{"formula": "monoclinic GaAl2", "sg": "No. 15", "xc": "RPBE", "electronic density of states near the Fermi level (within about 0.2 eV) [states/eV per atom]": 0.381}
{"formula": "NaCl-type AgI", "case": "+0.8% biaxial strain in the (001) plane", "xc": "GGA-PBEsol", "strain-induced change in total energy [meV atom⁻¹]": 0.767, "half-trace of the in-plane stress tensor (compression negative) [GPa]": 0.569}
{"formula": "rhombohedral ZrTaSi2", "sg": "No. 166", "xc": "PET-MAD-S 1.6 (machine-learned potential)", "bulk modulus K [GPa]": 139}
{"formula": "orthorhombic ScTaGa2As2", "sg": "No. 22", "case": "+1.5% biaxial strain in the (100) plane", "xc": "SevenNet-l3i5 (machine-learned potential)", "strain-induced change in total energy [meV atom⁻¹]": 3.785, "half-trace of the in-plane stress tensor (compression negative) [GPa]": 2.238}
{"formula": "trigonal Zn6S2Se3Te", "sg": "No. 156", "xc": "PET-OMAD-S+D3(BJ) (machine-learned potential)", "G_Hill [GPa]": 28.17, "Hill-averaged Young's modulus [GPa]": 74.28, "single-crystal elastic constant C11 [GPa]": 106.7, "single-crystal elastic constant C12 [GPa]": 53.01, "single-crystal elastic constant C13 [GPa]": 42.03, "single-crystal elastic constant C33 [GPa]": 126.2}
{"formula": "tetragonal Al3As2Sb", "sg": "No. 119", "case": "-1% biaxial strain in the (001) plane", "xc": "DFT-LDA", "computed smallest direct gap [eV]": 1.297}
{"formula": "CdZn4SSe4", "sg": "R3m", "xc": "Stillinger-Weber (force field)", "G_Hill [GPa]": 30.71, "Hill-averaged Young's modulus [GPa]": 79.88, "single-crystal elastic constant C11 [GPa]": 109.1, "single-crystal elastic constant C12 [GPa]": 46.38, "single-crystal elastic constant C13 [GPa]": 43.57, "single-crystal elastic constant C33 [GPa]": 115.5}
{"formula": "trigonal Zr2SSe3", "sg": "No. 156", "xc": "rev-vdW-DF2", "volume [Å^3/atom]": 25}
{"formula": "ZnSc2O4 spinel", "case": "-2% biaxial strain in the (001) plane", "xc": "GGA-PBEsol", "strain-induced change in total energy [meV atom⁻¹]": 7.235, "half-trace of the in-plane stress tensor (compression negative) [GPa]": -5.029}
{"formula": "wurtzite SiGe", "sg": "P63mc", "xc": "DFT-LDA", "bulk modulus K [GPa]": 85}
{"formula": "berthierite (FeSb2S4)", "xc": "r²SCAN", "longest Fe–X distance (X = first-shell neighbor) [Å]": 2.387}
{"formula": "tetragonal NaMnP", "sg": "No. 129", "xc": "GGA-PBEsol", "volume [Å^3/atom]": 16}
{"formula": "tetragonal GaAlO3", "sg": "No. 140", "xc": "revPBE", "remark": "doubtful: it includes the strain energy of another functional's geometry", "E_f [eV per atom]": -1.8}
{"formula": "hexagonal Ti2TaC2Si", "sg": "No. 186", "case": "+1.5% biaxial strain in the (0001) plane", "xc": "GGA-PBE", "remark": "doubtful", "strain-induced change in total energy [meV atom⁻¹]": 5.377}
{"formula": "Pt2Si", "sg": "I4/mmm", "case": "+3.6% biaxial strain in the (110) plane", "xc": "GGA-PBEsol", "electronic density of states near the Fermi level (within about 0.2 eV) [states/eV per atom]": 0.267, "average Fermi velocity [10⁵ m/s]": 10.20, "strain-induced change in total energy [meV atom⁻¹]": 51.97, "half-trace of the in-plane stress tensor (compression negative) [GPa]": 14.19}
{"formula": "trigonal Al2PAs", "sg": "No. 156", "case": "+2% biaxial strain in the (0001) plane, other dimensions held", "xc": "GFN1-xTB (tight binding)", "strain-induced change in total energy [meV atom⁻¹]": 8.313, "half-trace of the in-plane stress tensor (compression negative) [GPa]": 2.909}
{"formula": "chalcopyrite MgSiN2", "xc": "GGA-PBEsol", "E_f [eV per atom]": -1.4}
{"formula": "tetragonal BaCdPF", "sg": "No. 129", "xc": "optB88-vdW", "volume [Å^3/atom]": 23}
{"formula": "γ-CuTi-type TiAg", "xc": "PET-OMAD-S (machine-learned potential)", "remark": "without LO-TO splitting", "highest phonon wavenumber at q = 0 (without LO–TO splitting) [cm-1]": 290}
{"formula": "trigonal AuBiSe2", "sg": "No. 156", "xc": "GGA-PBEsol", "a-axis length [Å]": 4.336, "lattice parameter c [Å]": 7.048, "density ρ [g/cm³]": 8.157, "⟨dNN⟩ [Å]": 2.705}
{"formula": "orthorhombic SnGe3Se4", "sg": "No. 65", "xc": "GGA-PBEsol", "density ρ [g/cm³]": 5.983, "⟨dNN⟩ [Å]": 2.794, "a-axis length [Å]": 8.018, "cell parameter along the b axis [Å]": 11.32, "lattice parameter c [Å]": 3.991, "average Se-site bond length (6 nearest neighbors) [Å]": 2.830}
{"formula": "trigonal InGaAl2N4", "sg": "No. 156", "case": "+3% uniaxial strain along [0001]", "xc": "GGA-PBE", "remark": "doubtful", "relative permittivity εr (electronic contribution, averaged over directions)": 6.163, "orientationally averaged refractive index in the long-wavelength limit": 2.483}
{"formula": "Ga3Al3As5Sb", "sg": "P3m1", "xc": "GGA-PBE", "remark": "doubtful: it includes the strain energy of another functional's geometry", "E_f [eV per atom]": -0.4}
{"formula": "trigonal Ga5Al3Se8", "sg": "No. 156", "case": "-1% biaxial strain in the (0001) plane", "xc": "PBE+D3(BJ)", "orientationally averaged effective hole mass (harmonic average) [mₑ]": 0.339, "strain-induced change in total energy [meV atom⁻¹]": 1.761, "half-trace of the in-plane stress tensor (compression negative) [GPa]": -1.173}